First-principles data

r2SCANh run on BeZn4Ca15O20 in P1 finished: calculated energy gap = 4.5 eV
hybrid DFT (HSE06) run on WP8O14 in R-3m finished: calculated energy gap = 3.8 eV